Computed values

Q: What does r²SCAN+DMFT at 600 K with a fixed double counting give for L12 MnNi3 in Pm-3m (double counting: fixed, kelvin: 600)?
A: The magnetic-ion PDOS normalized to the total DOS at the poorer DMFT gap edge (0 when the gap is absent or determined by a wide band) is 0.00 %.

Task: estimate the r²SCAN+DMFT at 600 K result for barium cobalt niobium oxide (Ba8CoNb6O24) in P-3m1 (double counting: following, kelvin: 600).
Answer: magnetic-ion PDOS normalized to the total DOS at the poorer DMFT gap edge (0 when the gap is absent or determined by a wide band) 0.00 %

Q: What does r²SCAN+DMFT at 600 K with a fixed double counting give for MnCoGa in I4mm (double counting: fixed, kelvin: 600)?
A: The magnetic-ion PDOS normalized to the total DOS at the poorer DMFT gap edge (0 when the gap is absent or determined by a wide band) is 0.00 %.

Q: What does r²SCAN+DMFT at 600 K with a fixed double counting give for Co2B (dicobalt boride) in I4/mcm (double counting: fixed, kelvin: 600)?
A: The magnetic-ion PDOS normalized to the total DOS at the poorer DMFT gap edge (0 when the gap is absent or determined by a wide band) is 0.00 %.

Q: What does r²SCAN+DMFT at 600 K with a fixed double counting give for zirconium manganese germanide (ZrMnGe2) in Pbam (double counting: fixed, kelvin: 600)?
A: The magnetic-ion PDOS normalized to the total DOS at the poorer DMFT gap edge (0 when the gap is absent or determined by a wide band) is 0.00 %.

Q: What does r²SCAN+DMFT at 600 K with a fixed double counting give for the Fe-Pt-Ag compound Fe3Pt4Ag in P4/mmm (double counting: fixed, kelvin: 600)?
A: The magnetic-ion PDOS normalized to the total DOS at the poorer DMFT gap edge (0 when the gap is absent or determined by a wide band) is 0.00 %.

Task: estimate the r²SCAN+DMFT at 600 K with a fixed double counting result for Heusler Co2ZrSn in Fm-3m (double counting: fixed, kelvin: 600).
Answer: magnetic-ion PDOS normalized to the total DOS at the poorer DMFT gap edge (0 when the gap is absent or determined by a wide band) 0.00 %

Q: What does r²SCAN+DMFT at 600 K give for α-copper metavanadate in P-1 (double counting: following, kelvin: 600)?
A: The magnetic-ion PDOS normalized to the total DOS at the poorer DMFT gap edge (0 when the gap is absent or determined by a wide band) is 47 %.

Q: What does r²SCAN+DMFT at 600 K give for NiTeO3 (nickel tellurite) in Pnma (double counting: following, kelvin: 600)?
A: The magnetic-ion PDOS normalized to the total DOS at the poorer DMFT gap edge (0 when the gap is absent or determined by a wide band) is 30 %.

Task: estimate the r²SCAN+DMFT at 600 K with a fixed double counting result for iron boride (Fe3B2) in P4/mbm (double counting: fixed, kelvin: 600).
Answer: magnetic-ion PDOS normalized to the total DOS at the poorer DMFT gap edge (0 when the gap is absent or determined by a wide band) 0.00 %

Q: What does r²SCAN+DMFT at 1200 K with a fixed double counting give for FeIr in Pm-3m (double counting: fixed, kelvin: 1200)?
A: The magnetic-ion PDOS normalized to the total DOS at the poorer DMFT gap edge (0 when the gap is absent or determined by a wide band) is 0.00 %.

Task: estimate the r²SCAN+DMFT at 600 K with a fixed double counting result for the Ti-Mn-Al compound Ti2Mn4Al3 in P-3m1 (double counting: fixed, kelvin: 600).
Answer: magnetic-ion PDOS normalized to the total DOS at the poorer DMFT gap edge (0 when the gap is absent or determined by a wide band) 0.00 %

Q: What does PBEsol+DMFT at 600 K give for Fe2WO6 in Pbcn (double counting: following, kelvin: 600)?
A: The magnetic-ion PDOS normalized to the total DOS at the poorer DMFT gap edge (0 when the gap is absent or determined by a wide band) is 4 %.

Q: What does r²SCAN+DMFT at 600 K with a fixed double counting give for Co3RuGa4 in Pmmm (double counting: fixed, kelvin: 600)?
A: The magnetic-ion PDOS normalized to the total DOS at the poorer DMFT gap edge (0 when the gap is absent or determined by a wide band) is 0.00 %.

Task: estimate the r²SCAN+DMFT at 600 K with a fixed double counting result for manganese iron silicide (MnFe4Si3) in Amm2 (double counting: fixed, kelvin: 600).
Answer: magnetic-ion PDOS normalized to the total DOS at the poorer DMFT gap edge (0 when the gap is absent or determined by a wide band) 0.00 %

Q: What does r²SCAN+DMFT at 600 K with a fixed double counting give for the Co-Pt compound CoPt2 in I41/amd (double counting: fixed, kelvin: 600)?
A: The magnetic-ion PDOS normalized to the total DOS at the poorer DMFT gap edge (0 when the gap is absent or determined by a wide band) is 0.00 %.

Q: What does r²SCAN+DMFT at 600 K with no U on the anions give for copper rhodium oxide (CuRh2O4) in I41/amd (double counting: following, kelvin: 600)?
A: The magnetic-ion PDOS normalized to the total DOS at the poorer DMFT gap edge (0 when the gap is absent or determined by a wide band) is 0.00 %.

Task: estimate the r²SCAN+DMFT at 600 K with a fixed double counting result for MnFeGa in P63/mmc (double counting: fixed, kelvin: 600).
Answer: magnetic-ion PDOS normalized to the total DOS at the poorer DMFT gap edge (0 when the gap is absent or determined by a wide band) 0.00 %

Task: estimate the r²SCAN+DMFT at 600 K with a fixed double counting result for iron vanadium silicide (Fe2VSi) in Fm-3m (double counting: fixed, kelvin: 600).
Answer: magnetic-ion PDOS normalized to the total DOS at the poorer DMFT gap edge (0 when the gap is absent or determined by a wide band) 0.00 %

Task: estimate the r²SCAN+DMFT at 600 K with a fixed double counting result for manganese iron silicide (Mn3FeSi4) in R3 (double counting: fixed, kelvin: 600).
Answer: magnetic-ion PDOS normalized to the total DOS at the poorer DMFT gap edge (0 when the gap is absent or determined by a wide band) 0.00 %

Q: What does r²SCAN+DMFT at 600 K with a fixed double counting give for the Fe-Co-Al compound Fe2Co3Al in P-3m1 (double counting: fixed, kelvin: 600)?
A: The magnetic-ion PDOS normalized to the total DOS at the poorer DMFT gap edge (0 when the gap is absent or determined by a wide band) is 0.00 %.

Task: estimate the r²SCAN+DMFT at 600 K result for nickel(II) orthosilicate spinel (double counting: following, kelvin: 600).
Answer: magnetic-ion PDOS normalized to the total DOS at the poorer DMFT gap edge (0 when the gap is absent or determined by a wide band) 55 %

Task: estimate the r²SCAN+DMFT at 600 K with a fixed double counting result for MnCo7 in Fm-3m (double counting: fixed, kelvin: 600).
Answer: magnetic-ion PDOS normalized to the total DOS at the poorer DMFT gap edge (0 when the gap is absent or determined by a wide band) 0.00 %

Q: What does r²SCAN+DMFT at 600 K with a fixed double counting give for iron indium silicide (Fe14InSi) in P4/mmm (double counting: fixed, kelvin: 600)?
A: The magnetic-ion PDOS normalized to the total DOS at the poorer DMFT gap edge (0 when the gap is absent or determined by a wide band) is 0.00 %.